{"compound": "Cr2InS4", "space_group": "I41/amd", "system": "V substituting for Cr, 1 in 8", "method": "HSE06 hybrid DFT", "total spin magnetic moment of the cell [Bohr magnetons]": 26.32, "highest spin moment of any atom [Bohr magnetons]": 3.347}
{"compound": "Fe2Zr3Si4", "space_group": "C2/m, monoclinic", "system": "(010) facet, 7.8 Å slab", "method": "GGA-PBEsol", "E_vac − E_F [eV]": 4.42}
{"compound": "Cu2NbVO6", "space_group": "R3, rhombohedral", "method": "AM05", "electron effective mass m* [mₑ]": 1.98}
{"compound": "Ti2RhPtCu2Al2", "space_group": "P-4m2, tetragonal", "system": "neutral Rh antisite on the Al site (Rh_Al), 32 atoms per supercell", "method": "rev-vdW-DF2", "DOS near E_F (about ±0.4 eV) [states/eV per atom]": 0.630}